According to r2SCAN+SOC, SnInCu2Ba in #119 has an electronic density of states near the Fermi level (within about 0.2 eV) of 0.504 states/eV per atom.
According to GGA-PBEsol, CrGa2S4 in P-3m1 has an electronic density of states near the Fermi level (within about 0.2 eV) of 0.539 states/eV per atom, a spin polarization around the Fermi energy of 67.66 % and a maximum spin magnetic moment on a single atom of 3.784 μ_B.
At the OFR2 level, Pt3Cr2 in #139 shows an electronic density of states near the Fermi level (within about 0.2 eV) of 0.850 states/eV per atom, a spin polarization around the Fermi energy of 19.57 % and a maximum spin magnetic moment on a single atom of 0.903 μ_B.
At the HSE03 level, In3P2 in #164 (remark: doubtful) shows an electronic density of states near the Fermi level (within about 0.2 eV) of 0.303 states/eV per atom.